Calculated properties

crystal & symmetry & case & theory & result \\
\hline
TiNbC$_2$ & R$\bar{3}$m & - & linear response in r2SCAN & electron-phonon coupling λ 0.57 \\
BaZnOTe & P6$_3$mc & compare: mixture & LDA & volume in LDA 24.12 Å³ per atom; formation energy in LDA -1.771 eV per atom \\
InAl2P3 & Cc & - & Boltzmann equation in r2SCAN & share of the lattice thermal conductivity that is tunnelling between modes at 300 K by the Boltzmann equation in r2SCAN 0.45 %; ratio of the best direction's lattice thermal conductivity to the worst's at 300 K by the Boltzmann equation in r2SCAN 1.21; lattice thermal conductivity in its worst direction at 300 K by the Boltzmann equation in r2SCAN 21.69 W/(m K); mean width of the phonons, as a share of their frequency, at 300 K by the Boltzmann equation in r2SCAN 0.48 %; mean lattice thermal conductivity at 300 K by the Boltzmann equation in r2SCAN 24.39 W/(m K) \\
ZrMn$_4$Si$_2$ & P4$_2$/mnm & (210) surface plane & r2SCAN & surface energy 1.97 J/m² \\
Sc$_6$SbO$_{12}$ & R$\bar{3}$ & - & r2SCAN & formation energy -3.30 eV per atom \\
double perovskite Ba$_2$MnMoO$_6$ & Fm$\bar{3}$m & - & r2SCAN+U & computed Kane energy of the transition across the least direct gap 0.00 eV; computed height of the onset of absorption above the band gap 0.30 eV; birefringence at 589 nm 0.074; refractive index at 589 nm 2.50 \\
Y$_3$GePo$_2$ & P$\bar{3}$m1 & - & Ziman's formula (on r2SCAN's electron-phonon coupling, with PBEsol's spin-orbit correction) & rise of the phonon-limited resistivity with temperature at 300 K in r2SCAN, with any correction for spin-orbit coupling 0.346 % per K \\
FeTa4S8 & P63/mmc & - & r2SCAN+rVV10, with independent particles & film's extinction coefficient k at 365 nm 1.36; film's refractive index n at 365 nm 3.28 \\